DFT results

According to rev-vdW-DF2//r²SCAN+rVV10, the etch step (*Si)2(*SiCl)CCl → the surface without it + CCl2(g) (CCl2 leaving, with its neighbour's Cl; C in place of the reacting Si atom) on Cl-Si(100) surface (2×1, 1 Cl on each dimer atom) (periodic slab with a lateral area of 1.18 nm²) (remark: r2SCAN+rVV10 missed its lab check on desorption; for the first to leave a perfect terrace; other bonds change too) has a reaction energy (to the separated products) of 6.85 eV.